## RuAl in Pm-3m, in tension along [211], other stresses relaxed
r2SCAN results
remark: run without spin, though a magnetic state lies lower at the highest stress
volume change at 1% tensile strain: 0.5 %
volume change at 2.5% tensile strain: 1.2 %
volume change at 5% tensile strain: 2.4 %
volume change at 7.5% tensile strain: 3.6 %
volume change at 10% tensile strain: 4.8 %
volume change at 12.5% tensile strain: 5.9 %

## C guest atom in an interstitial hole of the asymmetric 64° (8 -9 1 12)/(3 2 -5 -18) grain boundary of A3 (hcp) Ru, site ranked 3 of 106 from the most stable by a learned potential, 0.8 solute atoms per nm²
RPBE results
remark: not checked against measurements
segregation energy E_seg, referenced to the lowest-energy site in bulk Ru (negative means segregation is favorable): -1.41 eV